Simulation summary

We ran PBE+D3 on neutral antisite Cd on the Zn sublattice in Cd2MgZnS3Te (Pm) (pure-element reservoirs, 32-atom supercell) (remark: doubtful: it includes the strain energy of another functional's geometry) and found that its energy of formation is 0.37 eV.
We ran PET-OMat-S (machine-learned potential) on Hf3ZnCo2Ga3 (P-6) and found that its average volume per atom is 15.9 Å3/atom.